Relaxed structures from a DFT study of Cu on Ga's site next to Si on Ga's site in GaAs (F-43m)

They can include metastable forms, forms that only their symmetry keeps from distorting, and reference structures, such as a clean host or a free molecule. Many lattices were held, and may come from another functional. Learned potentials proposed many of the starting structures, and made any amorphous part.

A supercell with the defect (32 As, 1 Cu, 30 Ga and 1 Si atoms, charge -1), relaxed in r2SCAN:
64
Lattice="0 0 -11.3358 11.3362 0 0 0 -11.3362 0" pbc="T T T"
Ga 11.326 -11.325 -11.333
Ga 2.83 -8.502 -11.333
Ga 8.514 -8.514 -11.333
Ga 5.672 -5.672 -11.327
Ga 8.503 -2.83 -11.333
As 1.413 -9.926 -9.896
As 7.089 -9.928 -9.915
As 4.252 -7.079 -9.899
As 9.928 -7.089 -9.915
As 7.079 -4.251 -9.899
As 1.413 -4.249 -9.935
As 4.249 -1.413 -9.935
As 9.926 -1.413 -9.895
Ga 8.538 -11.283 -8.468
Ga 5.672 -8.509 -8.494
Ga 11.284 -8.539 -8.467
Ga 2.799 -5.665 -8.495
Ga 8.508 -5.673 -8.495
Ga 0.041 -2.831 -8.477
Ga 5.665 -2.799 -8.495
Ga 2.832 -0.041 -8.477
As 4.232 -9.911 -7.082
As 1.417 -7.109 -7.083
As 7.086 -7.087 -7.073
As 9.911 -4.233 -7.082
As 7.108 -1.417 -7.082
As 9.993 -9.994 -7.016
As 4.226 -4.226 -7.045
As 1.398 -1.398 -7.004
Ga 8.541 -8.542 -5.704
Ga 0.001 -5.664 -5.699
Si 2.805 -2.805 -5.721
Cu 0.016 -0.016 -5.667
Ga 5.664 -0.001 -5.699
Ga 2.809 -8.522 -5.614
Ga 5.675 -5.675 -5.647
Ga 8.522 -2.809 -5.615
As 1.349 -9.953 -4.322
As 7.088 -9.937 -4.25
As 9.937 -7.089 -4.252
As 1.443 -4.19 -4.293
As 4.19 -1.443 -4.292
As 9.953 -1.349 -4.322
As 4.262 -7.089 -4.244
As 7.089 -4.262 -4.244
Ga 2.76 -11.271 -2.875
Ga 0.047 -8.524 -2.861
Ga 11.272 -2.76 -2.876
Ga 8.523 -0.049 -2.86
Ga 5.679 -8.516 -2.83
Ga 2.852 -5.653 -2.848
Ga 8.516 -5.679 -2.831
Ga 5.652 -2.853 -2.848
As 4.247 -9.931 -1.425
As 9.919 -9.919 -1.438
As 1.416 -7.064 -1.426
As 7.094 -7.093 -1.408
As 4.248 -4.249 -1.406
As 9.931 -4.247 -1.426
As 1.4 -1.4 -1.435
As 7.063 -1.417 -1.426
Ga 5.668 -11.323 -0.005
Ga 11.323 -5.667 -0.005
Ga 2.814 -2.814 -0.017

A supercell with the defect (32 As, 1 Cu, 30 Ga and 1 Si atoms, charge -1), relaxed in HSE06:
64
Lattice="0 0 -11.3358 11.3362 0 0 0 -11.3362 0" pbc="T T T"
Ga 11.328 -11.328 -11.333
Ga 2.83 -8.504 -11.333
Ga 8.513 -8.513 -11.333
Ga 5.671 -5.671 -11.328
Ga 8.505 -2.83 -11.333
As 1.413 -9.928 -9.895
As 7.087 -9.926 -9.917
As 4.25 -7.078 -9.901
As 9.926 -7.087 -9.917
As 7.078 -4.25 -9.9
As 1.411 -4.249 -9.935
As 4.249 -1.411 -9.935
As 9.928 -1.414 -9.894
Ga 8.538 -11.283 -8.469
Ga 5.672 -8.506 -8.495
Ga 11.282 -8.54 -8.469
Ga 2.796 -5.667 -8.495
Ga 8.507 -5.672 -8.495
Ga 0.043 -2.833 -8.474
Ga 5.666 -2.796 -8.495
Ga 2.834 -0.043 -8.474
As 4.233 -9.909 -7.082
As 1.415 -7.11 -7.084
As 7.083 -7.083 -7.072
As 9.909 -4.233 -7.082
As 7.108 -1.416 -7.084
As 9.986 -9.988 -7.024
As 4.223 -4.224 -7.046
As 1.413 -1.412 -7.007
Ga 8.542 -8.541 -5.706
Ga 0.001 -5.665 -5.7
Si 2.812 -2.812 -5.719
Cu 0.021 -0.02 -5.664
Ga 5.664 -0.001 -5.7
Ga 2.81 -8.521 -5.614
Ga 5.672 -5.672 -5.645
Ga 8.521 -2.809 -5.614
As 1.356 -9.945 -4.313
As 7.087 -9.935 -4.252
As 9.935 -7.087 -4.252
As 1.446 -4.19 -4.297
As 4.19 -1.446 -4.296
As 9.944 -1.356 -4.314
As 4.261 -7.086 -4.244
As 7.086 -4.26 -4.245
Ga 2.762 -11.274 -2.876
Ga 0.047 -8.522 -2.859
Ga 11.274 -2.762 -2.877
Ga 8.522 -0.046 -2.859
Ga 5.678 -8.514 -2.831
Ga 2.851 -5.653 -2.846
Ga 8.515 -5.677 -2.832
Ga 5.653 -2.851 -2.846
As 4.248 -9.932 -1.426
As 9.919 -9.919 -1.436
As 1.415 -7.064 -1.425
As 7.092 -7.091 -1.41
As 4.247 -4.247 -1.406
As 9.933 -4.248 -1.427
As 1.403 -1.403 -1.435
As 7.064 -1.416 -1.425
Ga 5.668 -11.325 -0.004
Ga 11.324 -5.668 -0.004
Ga 2.815 -2.816 -0.014

A supercell with the defect (32 As, 1 Cu, 30 Ga and 1 Si atoms, charge -1), relaxed in PBEsol:
64
Lattice="0 0 -11.3358 11.3362 0 0 0 -11.3362 0" pbc="T T T"
Ga 2.832 -8.502 -11.334
Ga 8.515 -8.515 -11.33
Ga 5.672 -5.672 -11.329
Ga 8.502 -2.832 -11.334
As 1.414 -9.928 -9.897
As 7.093 -9.931 -9.911
As 4.253 -7.079 -9.9
As 9.931 -7.094 -9.911
As 7.079 -4.252 -9.9
As 1.412 -4.247 -9.936
As 4.247 -1.412 -9.936
As 9.927 -1.415 -9.897
Ga 8.544 -11.287 -8.465
Ga 5.675 -8.507 -8.495
Ga 11.287 -8.545 -8.465
Ga 2.799 -5.665 -8.496
Ga 8.508 -5.675 -8.495
Ga 0.041 -2.833 -8.475
Ga 5.665 -2.799 -8.496
Ga 2.833 -0.041 -8.476
As 4.23 -9.906 -7.083
As 1.417 -7.111 -7.084
As 7.089 -7.089 -7.069
As 9.906 -4.232 -7.083
As 7.11 -1.417 -7.085
As 10.005 -10.005 -7.006
As 4.228 -4.228 -7.048
As 1.385 -1.385 -7.003
Ga 8.546 -8.546 -5.703
Ga 0 -5.664 -5.702
Si 2.802 -2.802 -5.724
Cu 0.021 -0.021 -5.658
Ga 5.664 0 -5.702
Ga 2.811 -8.518 -5.612
Ga 5.675 -5.674 -5.646
Ga 8.518 -2.811 -5.613
As 1.342 -9.955 -4.331
As 7.088 -9.937 -4.252
As 9.937 -7.09 -4.251
As 1.436 -4.191 -4.292
As 4.191 -1.436 -4.293
As 9.954 -1.342 -4.332
As 4.261 -7.086 -4.24
As 7.086 -4.261 -4.24
Ga 2.76 -11.269 -2.88
Ga 0.049 -8.523 -2.859
Ga 11.27 -2.759 -2.881
Ga 8.523 -0.049 -2.86
Ga 5.68 -8.515 -2.829
Ga 8.516 -5.68 -2.829
Ga 2.848 -5.65 -2.846
Ga 5.649 -2.848 -2.847
As 4.247 -9.932 -1.426
As 9.919 -9.92 -1.439
As 1.415 -7.063 -1.425
As 7.095 -7.095 -1.407
As 4.246 -4.246 -1.405
As 9.932 -4.246 -1.427
As 1.4 -1.4 -1.443
As 7.063 -1.415 -1.426
Ga 5.669 -11.322 -0.002
Ga 11.328 -11.329 0.001
Ga 11.322 -5.668 -0.002
Ga 2.812 -2.812 -0.018

A supercell with the defect (32 As, 1 Cu, 30 Ga and 1 Si atoms, charge -1), relaxed in RPBE:
64
Lattice="0 0 -11.3358 11.3362 0 0 0 -11.3362 0" pbc="T T T"
Ga 2.832 -8.501 -11.332
Ga 8.516 -8.515 -11.331
Ga 5.672 -5.672 -11.329
Ga 8.502 -2.831 -11.332
As 1.415 -9.928 -9.895
As 7.091 -9.93 -9.913
As 4.252 -7.077 -9.898
As 9.93 -7.092 -9.912
As 7.077 -4.252 -9.898
As 1.412 -4.248 -9.937
As 4.248 -1.412 -9.937
As 9.928 -1.415 -9.895
Ga 8.542 -11.284 -8.466
Ga 5.675 -8.507 -8.495
Ga 11.284 -8.543 -8.465
Ga 2.797 -5.664 -8.495
Ga 8.507 -5.674 -8.495
Ga 0.043 -2.834 -8.475
Ga 5.663 -2.797 -8.495
Ga 2.834 -0.043 -8.475
As 4.23 -9.905 -7.082
As 1.418 -7.111 -7.084
As 7.088 -7.088 -7.069
As 9.905 -4.23 -7.082
As 7.111 -1.418 -7.084
As 10.002 -10.003 -7.007
As 4.225 -4.225 -7.046
As 1.402 -1.401 -7.001
Ga 8.545 -8.544 -5.703
Ga 0.002 -5.661 -5.702
Si 2.809 -2.808 -5.724
Cu 0.027 -0.026 -5.663
Ga 5.661 -0.002 -5.703
Ga 2.814 -8.515 -5.61
Ga 5.673 -5.673 -5.648
Ga 8.515 -2.814 -5.611
As 1.346 -9.951 -4.329
As 7.087 -9.938 -4.252
As 9.938 -7.087 -4.252
As 1.444 -4.185 -4.298
As 4.186 -1.444 -4.298
As 9.95 -1.345 -4.329
As 4.263 -7.085 -4.239
As 7.084 -4.263 -4.238
Ga 2.761 -11.271 -2.882
Ga 0.05 -8.52 -2.858
Ga 11.271 -2.76 -2.882
Ga 8.52 -0.05 -2.859
Ga 5.68 -8.516 -2.829
Ga 8.516 -5.68 -2.829
Ga 2.847 -5.647 -2.848
Ga 5.646 -2.848 -2.848
As 4.245 -9.933 -1.427
As 9.918 -9.919 -1.442
As 1.417 -7.061 -1.424
As 7.095 -7.095 -1.407
As 4.245 -4.247 -1.403
As 9.933 -4.245 -1.427
As 1.4 -1.401 -1.443
As 7.061 -1.417 -1.425
Ga 5.668 -11.321 -0.003
Ga 11.327 -11.327 0
Ga 11.321 -5.668 -0.003
Ga 2.811 -2.811 -0.018
